Simulation summary

[r2SCAN] AgGaGeSe4 (space group I-4): formation enthalpy = -0.4 eV atom⁻¹